{"formula": "chlorine diffusion along the CSL heterointerface of Rh(111) and N-terminated TaN(0001) in the WC structure", "case": "domain-matched at 16:13 surface unit cells, 13.9° twist, TaN carrying strains of 1.5% and 1.5%", "xc": "r2SCAN meta-GGA", "remark": "this method missed its lab check; an idealized interface", "energy of the substitutional Cl above the most stable state of Cl there [eV]": 0.13, "energy of the pair of substitutional Cl and a vacancy on Rh sites above the most stable state of Cl there [eV]": 0.00}